Computed values

Q: What does transition-state theory on optB88-vdW//r²SCAN+rVV10 give for tetrakis(ethylmethylamido)hafnium adsorbed on a full inhibitor layer of ethanol (bound by EtOH → C2H5O* + ½ H2; 4.7 per nm²) on bare copper(111) (lateral cell area: 1.48 nm²) (remark: not checked against measurements; with estimated vibrations)?
A: The log10 of the rate coefficient for molecular desorption in s⁻¹ at 150 °C is 10.3 and the log10 of the rate coefficient for molecular desorption in s⁻¹ at 250 °C is 12.2.